DFT results

Within optB88-vdW//rev-vdW-DF2, Ti(N(CH3)2)3Cp(NH) adsorbed on N/Ti-terminated TiN(100) (remark: the same calculation in rev-vdW-DF2 missed its lab check) is found to have an E_f (vs. Ti(s), CH4(g), NH3(g), H2(g)) of 7.31 eV. substitutional Cl on the O site in amorphous In-Ga-O (In:Ga = 3:1) (at an O site with original In–O bond lengths of 2.06, 2.07 and 2.10 Å, E_F at the CBM, referenced to ½Cl2 and ½O2) was studied in r²SCAN (remark: a learned potential made the glass; not checked against measurements; one site in one model), where its formation energy in charge state +1 equals 1.17 eV. Within r²SCAN, F_O in amorphous In-Ga-Zn-O (In:Ga:Zn = 2:1:3) (O site with nearest neighbors before doping at 2.10, 2.10, 2.26 Å (In) and 2.17 Å (Zn), E_C − E_F = 0, energies referred to ½F2 and ½O2) (remark: a learned potential made the glass; not checked against measurements; one site in one model) is found to have a formation energy in charge state +1 of -1.62 eV. C2 adsorbed on CsCl-type RuSi(110) with Ru/Si termination was studied in r²SCAN+rVV10//rev-vdW-DF2 (remark: the same calculation in rev-vdW-DF2 missed its lab check), where its formation energy w.r.t. CH4(g) + H2(g) equals 4.77 eV. atomic Rh adsorbed on Rh(111) precovered with 9.9 AlCl per nm² (1.01 nm² cell) was studied in r²SCAN+rVV10//rev-vdW-DF2 (remark: the same calculation in rev-vdW-DF2 missed its lab check on clean surfaces; the slab's lower magnetic state isn't used), where its E_form relative to bulk Rh equals 0.41 eV and its change in E_ads with respect to the pristine surface (positive = less strongly bound) equals -1.21 eV. Within HSE, nitrogen substituting for oxygen in amorphous InGaZnO4 generated with a cooling rate of 3 K/ps (O site originally coordinated by Ga (1.87 Å), Zn (2.06 Å) and In (2.12 Å), E_F at the CBM, referenced to ½N2 and ½O2) (remark: a learned potential made the glass; not checked against measurements, and a related check on crystals missed; a single hole may be bound too weakly; one site in one model) is found to have a formation energy in charge state 0 of 4.52 eV. Within r²SCAN+rVV10//rev-vdW-DF2, Rh(CH2CHCH2)(CH2CHCH) adsorbed on Si-terminated MnP-type RhSi(011) (axes b < a < c) (remark: the same calculation in rev-vdW-DF2 missed its lab check; some starts fell apart, so it may be short-lived) is found to have a formation energy w.r.t. Rh(s) + CH4(g) + H2(g) of 5.41 eV. Within r²SCAN+rVV10//rev-vdW-DF2, MoO(HCl)(NH2) adsorbed on the Mo/N-terminated (001) surface of β-Mo2N (remark: the same calculation in rev-vdW-DF2 missed its lab check; some starts fell apart, so it may be short-lived) is found to have a formation energy w.r.t. Mo(s) + HCl(g) + NH3(g) + H2O(g) + H2(g) of -1.57 eV. Within DD-PBE0, interstitial O in amorphous In-Ga-Zn oxide (In:Ga:Zn = 3:2:1) (at a site where it rests at charge 0 as a peroxide ion, with O bonded to In at 2.12 Å, In at 2.18 Å, and O bonded to In at 2.19 Å, In at 2.25 Å, Fermi level at the conduction band minimum, against ½O2) (remark: a learned potential made the glass; not checked against measurements, and a related check on crystals missed; a single hole may be bound too weakly; one site in one model; includes a lasting rearrangement of the glass) is found to have a formation energy in charge state -1 of 0.03 eV. Within RPBE//rev-vdW-DF2, CH2CH on Mo(111) (remark: the same calculation in rev-vdW-DF2 missed its lab check) is found to have a formation energy w.r.t. CH4(g) + H2(g) of 2.02 eV. CH3C(O)NC on Ru(0001) was studied in r²SCAN+rVV10//rev-vdW-DF2 (remark: the same calculation in rev-vdW-DF2 missed its lab check), where its ΔE_form (ref. CH4(g), NH3(g), H2O(g), H2(g)) equals 3.32 eV. Within optB88-vdW//rev-vdW-DF2, Ru(cyclo[C(CHCH3)CHCHCHCH])(EtCp) adsorbed on Al-terminated RuAl(100) (remark: the same calculation in rev-vdW-DF2 missed its lab check; a bond is so stretched that an adsorbate may be little more than its pieces) is found to have a formation energy w.r.t. Ru(s) + CH4(g) + H2(g) of 12.43 eV.